r2SCAN+U+rVV10 gives FeHfCl6 (P-31c) (remark: the magnetic order is undecided) a total magnetic moment per atom of 0.00 μB per atom.